ordered Ag2SiTe2.5Se0.5 in Cm, No. 8
functional: PBEsol
energy of mixing ΔE_mix (reference states: Ag2SiTe3 and Ag2SiSe3, both in space group Imm2): 15.28 meV per atom